Computed values

Task: estimate the r²SCAN result for Bi substituting for Sn (site 1 of 4) in Sn2Ge3 in Cm (1 in 12).
Answer: mean density of states in a window of roughly ±0.4 eV centred on EF 0.150 states/eV per atom

Task: estimate the vdW-DF-cx result for Mg2PdBi in P4/mmm.
Answer: mean density of states in a window of roughly ±0.4 eV centred on EF 0.350 states/eV per atom

Q: What does DFT-LDA give for Cu6BiO8 in Fm-3m?
A: The mean density of states in a window of roughly ±0.4 eV centred on EF is 0.556 states/eV per atom.

Task: estimate the rev-vdW-DF2 result for SrMg2Pt in R3m.
Answer: mean density of states in a window of roughly ±0.4 eV centred on EF 0.516 states/eV per atom

Task: estimate the HSE result for NiPd3Au3In2 in Cm.
Answer: mean density of states in a window of roughly ±0.4 eV centred on EF 0.288 states/eV per atom and mixing energy relative to Pd4Au3In2 and Ni4Au3In2 in the C2/m structure 14.84 meV/atom

Task: estimate the r2SCAN+SOC result for Hg substituting for Zn in Zr5ZnSn3 in P63/mcm (1 in 4).
Answer: mean density of states in a window of roughly ±0.4 eV centred on EF 0.691 states/eV per atom

Q: What does PBEsol+SOC give for Hf-site Mn (Mn_Hf) in AlB2-type hafnium diboride (1 of 8 replaced)?
A: The mean density of states in a window of roughly ±0.4 eV centred on EF is 0.144 states/eV per atom, the net μ_spin per cell is 3.254 Bohr magnetons, the largest local magnetic moment (spin contribution) is 3.046 Bohr magnetons and the maximum magnitude of the site-projected orbital moment is 0.079 Bohr magnetons.

Q: What does AM05 give for Ge substituting for C in Zr4RuAlC2 in P-6m2 (1 in 8)?
A: The mean density of states in a window of roughly ±0.4 eV centred on EF is 0.580 states/eV per atom.